amorphous Si3N4 with 4.3 NH2 and 4.3 NH per nm², reaction NH2* + Si(nBu)(OH)3 → C4H11O3Si* + NH3 (Si(nBu)(OH)3 = butyltrihydroxysilane), 1.16 nm² cell by ωB97M-V//r2SCAN+rVV10 (remark: not checked against measurements; its edge-sharing tetrahedra may be unusually reactive; one patch of a glass that a learned potential made; the slab has a lower form) → ΔE, separated reactants → adsorbed products -1.81 eV, ΔE_r for non-interacting reactants going to non-interacting products -1.39 eV, desorption energy of the gaseous by-product 0.42 eV
oxygen vacancy, low-density amorphous InGaZnO4, 5.24 g/cc, model 7 (168 atoms/cell) by HSE06 (remark: a learned potential made the glass; not checked against measurements; the RPA puts such levels lower in energy) → CTL (+2/0) depth from the CBM, most stable site at each charge 0.17 eV
reaction Ni(EtCp)2* → Ni(cyclo[C(CHCH3)CHCHCHCH])(EtCp)* + H* on Ni(111) by harmonic transition-state theory on RPBE//rev-vdW-DF2 → log10 k_b (s⁻¹ per site, unit coverages) at 300 °C 6.3, reactive sticking coefficient at 300 °C (log10) -13.1
amorphous In-Ga-Zn oxide (In:Ga:Zn = 1:4:1), O vacancy (charge +1; the missing O was bonded to 1 Ga and 2 Zn; nearest metals Zn at 1.6 Å, Ga at 2.0 Å, Zn at 2.2 Å, Ga at 3.2 Å and In at 3.6 Å) by r²SCAN (remark: not checked against measurements; a learned potential made the glass; this form is never the stable one in HSE06) → second-moment width √M_2 of the full In, Ga and H ESR hyperfine envelope 34.6 mT, standard deviation of the full EPR spectrum due to In, Ga and H hyperfine splittings excluding the largest-contributing nucleus 10.2 mT, spin PR (fraction of the ~170-atom supercell) 0.048
clean (111) surface of iridium, P atom (bonded to 3 H, and to Ir of the surface) of intact adsorbed PH3, adsorption density 0.98 nm⁻² by PBEsol ΔSCF on r2SCAN+rVV10 geometries (remark: not checked against measurements; at best metastable, as a reacted form is lower) → E_B(P 2p3/2) + Φ(adsorbate-free surface) − E_B(P 2p3/2 of P bonded to 3 H in gas-phase PH3) -0.66 eV
Ru(cyclo[CCHCHCHCHCH])(tmm) adsorbed on Ru(0001), tmm: trimethylenemethane by optB88-vdW//rev-vdW-DF2 (remark: the same calculation in rev-vdW-DF2 missed its lab check) → formation energy w.r.t. Ru(s) + CH4(g) + H2(g) 8.25 eV
amorphous In-Ga oxide (In:Ga = 3:1), O atom (bonded to 3 In and 1 Ga at 2.00 to 2.22 Å), defect-free, quenched sample 4 by r²SCAN (remark: such values missed their lab check; a learned potential made the glass) → ¹⁷O quadrupolar coupling constant C_Q 2.96 MHz, η (EFG) 0.85
alpha-quartz silicon(IV) oxide (space group P3221, #154), substitutional S on the O site neighboring an O-site vacancy, net magnetization 1 μB (q = -1), 0 μB (q = -2), metastable geometry for q = -1 by r²SCAN (remark: the same atoms are lower as another defect; it has rearranged away from the named sites; one vibration describes it poorly; from an extrapolated curve; such values missed their lab check) → Huang–Rhys factor for lattice relaxation after the charge-state change -1 → -2, evaluated in charge state -2 70